First-principles data

LaCuTeS in P21/c, neutral S vacancy, S-rich by DFT-r2SCAN -> ΔE_f 4.1 eV
orthorhombic CuPdAsSe₂ in Cmc2₁ by r2SCAN+rVV10 -> G 30 GPa, E-modulus 81 GPa
InSn2Bi in I-42d by DFT-PBEsol -> formation energy per atom 0.1 eV/atom
hexagonal scandium iridium telluride (Sc₆IrTe₂) in P6̄2m by DFT-r2SCAN (remark: the magnetic order is undecided) -> magnetic moment per atom 0.1 Bohr magnetons per atom